Computed values

Sr₄ZnGa (space group P4/mmm) by r2SCAN+rVV10 → C11 43.6 GPa, C12 10.8 GPa, C13 12.8 GPa, C33 32.0 GPa, C44 13.6 GPa, C66 17.5 GPa
CsCdMoF6 (space group Imma) by r2SCAN+U → net magnetic moment μ 0.0 μB/atom